DFT results

monoclinic (P21/c) HfO2 with Ce on 6.25% of the cation sites (clamped to the polar phase's (001) plane at -1% biaxial strain, in its own lowest orientation, one quasi-random Hf30Ce2O64 cell) was studied in r2SCAN+rVV10, where its effective coordination number of Ce equals 6.6, its mean bond length of Ce equals 2.235 Å, its effective coordination number of Hf equals 6.7, its mean bond length of Hf equals 2.119 Å, its effective coordination number of O equals 3.4 and its mean bond length of O equals 2.125 Å.
Within rev-vdW-DF2//r2SCAN+rVV10, the reaction [C5H7O2]* + Ru(PhEt)(Et-chd) → [C5H7O2]Ru(PhEt)* + Et-chd (Ru(PhEt)(Et-chd) = (1-ethyl-1,4-cyclohexadiene)(ethylbenzene)ruthenium) at a full inhibitor layer of acetylacetone (enol) (bound by Hacac → C5H7O2* + ½ H2; 3.4 per nm²), less one molecule per cell, on bare TiN(100) (1.78 nm² cell) (remark: not checked against measurements; a higher saddle may lie on the way; from a constrained structure, not a true saddle) is found to have a transition-state energy (relative to the separated reactants) of 1.86 eV.